DFT results

| Crystal | Symmetry | Case | Theory | Calculated E$_{gap}$ [eV] |
|---|---|---|---|---|
| AlMg$_2$Si$_2$ | No. 71 | -1.6% uniaxial strain along [010] | N12-SX | 0.00 |